Calculated properties

Q: What does HSE06 on r2SCAN geometries give for an O atom (bonded to 1 In, 1 Ga and 2 Zn; 3.49 Å from the defect) at interstitial H (charge -1; as H on metal; nearest metals In at 1.7 Å, Zn at 2.5 Å, Ga at 2.7 Å, Ga at 2.7 Å and Ga at 3.6 Å) in amorphous InGaZnO₄ quenched at 3 K/ps (remark: such values missed their lab check; a learned potential made the glass; usually not the lowest form at this charge; includes a lasting rearrangement of the glass)?
A: The C_Q (e²qQ/h) of ¹⁷O is 3.49 MHz.